Simulation summary

Ca2ZnCoSi4O12 (space group C2); PBE+U (remark: doubtful: the run may have ended in a false, metastable or unconverged electronic or spin state); excess enthalpy over a mechanical mixture of C2/c CaCoSi2O6 and C2/c CaZnSi2O6 -32.13 meV per atom